Computed values

Q: What does HSE06 give for CsLi4Cl5 (P-4m2)?
A: The theoretical Eg is 6.99 eV.

Task: estimate the HSEsol result for KSr4O4F (I4/m).
Answer: theoretical Eg 5.05 eV

Task: estimate the r2SCAN result for CaCuGe (P63/mmc).
Answer: theoretical Eg 0.00 eV

Task: estimate the r2SCAN result for HfNi4Ga3 (Im-3m).
Answer: theoretical Eg 0.00 eV